First-principles data

When N occupying the oxygen site in a-InGaZnO4 cooled from the melt at 270 K/ps (n-type limit (EF at the CBM), ½N2 and ½O2 reservoirs, O site with pre-defect bonds Zn–O 2.00 and 2.00 Å, In–O 2.09 Å, Ga–O 2.26 Å) is calculated with HISS (remark: a learned potential made the glass; not checked against measurements, and a related check on crystals missed; one site in one model), the formation energy (charge -1) is 3.66 eV.